First-principles data

r2SCAN on HSE06 geometries gives Au$_{Si}$–Ge$_{Si}$ in diamond cubic Si (Fd$\bar{3}$m) (charge 0, spin 3/2, about C3v symmetry, nucleus: Si with 3 Si at 2.35 Å and 1 Ge at 2.38 Å, 3.96 Å from the atom with the most spin, mean of 3 alike) (remark: the ground state is unsure; the isotropic part lacks core polarization) a ²⁹Si Fermi contact term of -4.88 MHz and a ²⁹Si anisotropic HFCC A$_{aniso}$ (A∥ = A$_{iso}$ + 2A_aniso) of -1.49 MHz.

r2SCAN on HSE06 geometries predicts that C on Si's site next to Mg on Si's site in 4H-SiC (P63mc) (4H polytype, charge 0, spin 1, on the hexagonal site of Si and the quasi-cubic site of Si, about C1 symmetry, nucleus: Si with 4 C at 1.86 to 1.89 Å, 1.86 Å from the atom with the most spin) (remark: the ground state is unsure; the isotropic part lacks core polarization) has a ²⁹Si Fermi contact term of 16.5 MHz and a ²⁹Si anisotropic HFCC A$_{aniso}$ (A∥ = A$_{iso}$ + 2A_aniso) of 0.34 MHz.

DD-PBE0 on HSE06 geometries predicts that La$_{Hf}$–Si$_{Hf}$ in HfO$_{2}$ (Pca2$_{1}$) (charge 0, spin 1/2, about C1 symmetry, nucleus: Si with 4 O at 1.66 to 1.70 Å, part of the defect, 3.01 Å from the atom with the most spin) (remark: a lower, rearranged state exists; the electron may be partly the host's own; the isotropic part lacks core polarization) has a ²⁹Si Fermi contact term of 11.8 MHz and a ²⁹Si anisotropic HFCC A$_{aniso}$ (A∥ = A$_{iso}$ + 2A_aniso) of -0.42 MHz.

DD-PBE0 on HSE06 geometries predicts that the Co$_{Si}$ defect in sinoite (Si$_{2}$N$_{2}$O) (charge 0, spin 5/2, about C1 symmetry, nucleus: Si with 1 O at 1.60 Å and 3 N at 1.72 to 1.73 Å, 3.21 Å from the atom with the most spin) (remark: the isotropic part lacks core polarization) has a ²⁹Si Fermi contact term of -3.05 MHz and a ²⁹Si anisotropic HFCC A$_{aniso}$ (A∥ = A$_{iso}$ + 2A_aniso) of -0.88 MHz.

HSE predicts that Ga$_{Al}$–Si$_{Al}$ in α-Al$_{2}$O$_{3}$ (charge 0, spin 1/2, about C3 symmetry, nucleus: Si with 6 O at 1.81 to 1.82 Å, part of the defect, 2.9 Å from the atom with the most spin) (remark: this charge is never the stable one; the isotropic part lacks core polarization) has a ²⁹Si Fermi contact term of 3.35 MHz and a ²⁹Si anisotropic HFCC A$_{aniso}$ (A∥ = A$_{iso}$ + 2A_aniso) of -0.47 MHz.

HSE gives Zr on Si's site next to interstitial Li in α-quartz SiO2 (P3221) (charge 0, spin 1/2, about C2 symmetry, nucleus: Si with 4 O at 1.59 to 1.62 Å, 3.2 Å from the atom with the most spin, mean of 2 alike) (remark: the isotropic part lacks core polarization) a ²⁹Si Fermi contact term of -3.10 MHz and a ²⁹Si anisotropic HFCC A$_{aniso}$ (A∥ = A$_{iso}$ + 2A_aniso) of -0.38 MHz.

DD-PBE0 on HSE06 geometries gives Si$_{In}$–H$_{i}$ in zinc-blende InP (charge +1, spin 1/2, about C3v symmetry, nucleus: Si with 1 H at 1.75 Å and 3 P at 2.27 Å, part of the defect, 3.33 Å from the atom with the most spin) (remark: this charge is never the stable one; the isotropic part lacks core polarization) a ²⁹Si Fermi contact term of -358 MHz and a ²⁹Si anisotropic HFCC A$_{aniso}$ (A∥ = A$_{iso}$ + 2A_aniso) of -42.2 MHz.

PBEsol on HSE06 geometries predicts that Al$_{Si}$–Si$_{N}$ in beta-Si$_{3}$N$_{4}$ (charge +1, spin 1/2, on the N site with 3 Si at a mean 1.73 Å, about C1 symmetry, nucleus: Si with 4 N at 1.71 to 1.76 Å, 4.13 Å from the atom with the most spin) (remark: this charge is never the stable one; the isotropic part lacks core polarization) has a ²⁹Si Fermi contact term of -16.1 MHz and a ²⁹Si anisotropic HFCC A$_{aniso}$ (A∥ = A$_{iso}$ + 2A_aniso) of -1.60 MHz.

DD-PBE0 on HSE06 geometries gives the Pd$_{Si}$ defect in zinc-blende Si$_{0.5}$Ge$_{0.5}$ (an ordered alloy, charge +1, spin 1/2, about C3v symmetry, nucleus: Si with 4 Ge at 2.39 to 2.41 Å, 6.19 Å from the atom with the most spin, mean of 3 alike) (remark: sensitive to the k-mesh; the isotropic part lacks core polarization) a ²⁹Si Fermi contact term of -17.9 MHz and a ²⁹Si anisotropic HFCC A$_{aniso}$ (A∥ = A$_{iso}$ + 2A_aniso) of -4.33 MHz.

r2SCAN on HSE06 geometries gives Si$_{Ge}$–H$_{i}$ in diamond-cubic Ge (Fd$\bar{3}$m) (at the measured lattice, charge 0, spin 1/2, about C3v symmetry, nucleus: Si with 1 H at 1.59 Å and 3 Ge at 2.37 to 2.38 Å, part of the defect, 3.32 Å from the atom with the most spin) (remark: this charge is never the stable one; probably depends on the cell's size; the isotropic part lacks core polarization) a ²⁹Si Fermi contact term of -140 MHz and a ²⁹Si anisotropic HFCC A$_{aniso}$ (A∥ = A$_{iso}$ + 2A_aniso) of -20.9 MHz.

DD-PBE0 on HSE06 geometries predicts that the V$_{Zr}$ defect in ZrSiO$_{4}$ (I4$_{1}$/amd) (charge -1, spin 1/2, about C1 symmetry, nucleus: Si with 4 O at 1.61 to 1.70 Å, 1.7 Å from the atom with the most spin) (remark: this charge is never the stable one; the state is in doubt; the isotropic part lacks core polarization) has a ²⁹Si Fermi contact term of 32.8 MHz and a ²⁹Si anisotropic HFCC A$_{aniso}$ (A∥ = A$_{iso}$ + 2A_aniso) of -1.01 MHz.

PBEsol on HSE06 geometries gives La$_{Hf}$–Si$_{Hf}$ in HfSiO$_{4}$ (I4$_{1}$/amd) (charge -2, spin 1/2, about C1 symmetry, nucleus: Si with 3 O at 1.71 to 1.77 Å, part of the defect and with the most spin) (remark: the isotropic part lacks core polarization) a ²⁹Si Fermi contact term of -2349 MHz and a ²⁹Si anisotropic HFCC A$_{aniso}$ (A∥ = A$_{iso}$ + 2A_aniso) of -45.4 MHz.

r2SCAN on HSE06 geometries gives Mo$_{In}$–Si$_{In}$ in bixbyite In$_{2}$O$_{3}$ (charge +2, spin 1, on the In site with 6 O at a mean 2.19 Å and the In site with 6 O at a mean 2.19 Å, about C1 symmetry, nucleus: Si with 4 O at 1.68 to 1.70 Å, part of the defect, 3.38 Å from the atom with the most spin) (remark: the isotropic part lacks core polarization) a ²⁹Si Fermi contact term of -2.46 MHz and a ²⁹Si anisotropic HFCC A$_{aniso}$ (A∥ = A$_{iso}$ + 2A_aniso) of -0.40 MHz.